DFT (LDA) predicts that the (111) surface plane of cubic Sc6In2N [No. 225] (5.1 Å thick film) (remark: doubtful: it includes the strain energy of another functional's geometry) has a γ_surf of 1.5 J m⁻².

DFT (r2SCAN) gives the Pb_Al defect (next to 8 Al and 4 Cu) in monoclinic CuAl7 [No. 8] (1/42 substitution) a density of states within about 0.4 eV of the Fermi energy of 0.338 states/eV per atom.

r²SCAN+rVV10 gives a sheet of monoclinic Mn2GeBr6 [No. 12] (2-layer-thick film) a conduction-band effective mass of 1.28 m0.

DFT (r2SCAN) predicts that a (110) film of Hf2Au3 (thickness ~7 Å, Hg replacing the outermost Au atoms) has a density of states within about 0.2 eV of the Fermi energy of 1.086 states/eV per atom.

PET-MAD-S 1.6+D3(BJ) (machine-learned potential) gives monoclinic MgAg2SiTe2S2 [No. 5] a ΔHf of -0.5 eV atom⁻¹.

r²SCAN+rVV10+SOC predicts that the Au_Cd defect in tetragonal MgCdSn2As4 [No. 82] (1/8 substitution) (remark: doubtful: it includes the strain energy of another functional's geometry) has a substitutional energy of 1.3 eV.

DFT (r2SCAN) predicts that the Se_Te defect in monoclinic CuAlSTe [No. 9] (1/10 substitution) has a unit-cell parameter a of 7.975 Å, a b lattice parameter of 7.972 Å, a lattice parameter c of 6.806 Å, a mean dopant-site bond length (CN = 4) of 2.460 Å and a ΔV/V (per-atom volumes) of -1.122 %.

vdW-DF-C09 gives the V_As^× defect (site 3 of 7) in triclinic In4GaAl2As7 [No. 1] (28-atom cell, chemical potentials of the pure elements) (remark: doubtful: it includes the strain energy of another functional's geometry) a formation energy E_f of 3.1 eV.

HSEsol gives the (010) surface plane of monoclinic PbCd2ZnSe4 [No. 8] (8.5 Å thick film) (remark: doubtful: it includes the strain energy of another functional's geometry) a γ_surf of 0.2 J m⁻².

r²SCAN+SOC predicts that the Ag_Mg defect in tetragonal Mg2Sc2Au3Zn [No. 115] (1/8 substitution) has a density of states within about 0.4 eV of the Fermi energy of 0.463 states/eV per atom.

hybrid DFT (HSE06) gives the (110) surface plane of tetragonal ordered Zr0.5Ti0.5Fe [No. 123] (8.5 Å thick film) a calculated electronic band gap of 0.0 eV.

hybrid DFT (HSE06) predicts that the (100) surface plane of tetragonal Mg2HgZnS4 [No. 121] (14.2 Å thick film) has a calculated electronic band gap of 2.9 eV.